First-principles data

Q: What does HSE06 give for a random alloy of HfSTe (P-3m1)?
A: The calculated min. direct E$_g$ (sampled k-points) is 1.64 eV.

Task: estimate the HSE06 result for a random substitutional alloy of Te$_{0.148}$Zr$_{0.852}$Se$_2$ (P-3m1).
Answer: calculated min. direct E$_g$ (sampled k-points) 1.91 eV and calculated band gap bowing parameter 0.15 eV